Simulation summary

* monoclinic CuTlPSe₃ (P2₁/c), Mg(Tl) center, substitution level 1/8: r2SCAN (remark: doubtful: a label or description may not fit the structure that was computed) mean dopant–nearest-neighbour distance 2.595 Å